Computed values

Crystal & Case & Functional & Length of the shortest titanium–nitrogen bond [Å] & Longest Ti–N bond length [Å] & Titanium–fluorine bond distance to the adsorbate [Å] \\
\hline
clean TiN(100) slab & surface Ti atom (bonded to 5 N, and to F of the adsorbate; 0.1 Å below the adsorbate-free surface's top heavy atom) beside intact adsorbed CH3F, adsorbate coverage of 0.86 per nm² & r2SCAN+rVV10 & 2.03 & 2.12 & 2.33 \\